Computed values

Within hybrid DFT (HSE06), As on Si's site next to interstitial O in α-quartz SiO2 (P3221) (remark: shallow levels aren't counted) is found to have a highest stable charge of 1 e.
Within DFT (r2SCAN), CaRhO3 (Cmcm) is found to have a theoretical band gap of 0.00 eV.
Sc6MoO12(0001) (R-3) (terminated by 3 O over 3 O and 3 Sc, from the bulk band edges) was studied in hybrid DFT (HSE06), where its ionization potential equals 7.71 eV.
Pm on K's site in alpha-KHF2 (I4/mcm) (in the growth that favours it most) was studied in r2SCAN with HSE06 band edges, where its formation energy with Fermi level in mid gap equals 1.47 eV.
TiW7(100) (P4/mmm) (terminated by TiW3 over 4 W) was studied in DFT (r2SCAN), where its work function equals 4.75 eV.
Within r2SCAN+rVV10, GaS2 (P-1) is found to have a layer spacing in the crystal of 4.87 Å and a shortest contact between layers of 3.39 Å.
NbSe3(100) (P21/m) (terminated by Se over Se, Se and Nb and, on the other side, terminated by Se over Se) was studied in r2SCAN+rVV10, where its mean surface energy equals 0.33 J/m² and its mean tensile surface stress averaged over directions equals 0.3 N/m.
B32 NaIn(100) (terminated by a half layer of NaIn over NaIn) was studied in DFT (r2SCAN), where its work function equals 3.15 eV.
A chlorine substitutional on fluorine in ZnAu2F8 (P21/c) (at (0.44, 0.7, 0.28), Wyckoff 4e, for the growth condition that minimizes the defect's E_f) was studied in r2SCAN with HSE06 band edges, where its formation energy with Fermi level in mid gap equals 1.11 eV.
Cd on Ga's site next to O on P's site in zinc-blende GaP (F-43m) was studied in hybrid DFT (HSE06), where its transition level above valence band (0/-2) equals 1.88 eV and its transition level below conduction band (0/-2) equals 0.35 eV.
A neutral oxygen-site vacancy in orthorhombic Sb2O3 (Pccn) (O-rich chemical potential, lattice site 4c, frac. coords. [0.25, 0.25, 0.52]) was studied in DFT (r2SCAN), where its unrelaxed formation energy equals 4.20 eV and its change of net moment equals 0.0 μB.
A disordered solid solution of Mo0.5W0.5 (Im-3m) was studied in DFT (r2SCAN), where its volume equals 15.8 Å³/atom.
Y3SeO7(101) (C2221) (terminated by Y (out of Y2Se) over YSe (out of Y2Se), Y, O, O and O) was studied in DFT (r2SCAN), where its outer atoms move out from slab middle (Y) equals -0.61 Å.
The vacancy-hydrogen pair (V_O–H_i) in C-type Sc2O3 was studied in PBE0 (remark: the atom fills the vacancy), where its transition level above valence band (+3/+1) equals 2.56 eV, its transition level above valence band (+1/0) equals 5.51 eV and its transition level above valence band (0/-1) equals 5.52 eV.
Co2HfAl(100) (Fm-3m) (terminated by 2 Co over HfAl) was studied in DFT (r2SCAN), where its work function equals 4.31 eV.
The (100) surface of C8H8DyNO9 (P-1) (ending in H (out of HO) over H, H, O (out of HO) and CH) was studied in r2SCAN+rVV10, where its outer atoms move out from slab middle (H) equals -0.24 Å.